Calculated properties

PET-OMat-S (machine-learned potential) run on GaAl3B2P6 (Cm) finished: cell volume per atom = 17.5 A^3/atom
DFT (PBEsol) run on monoclinic Sn₂GeW₃O₁₅ (Cm) finished: cell volume per atom = 12.1 A^3/atom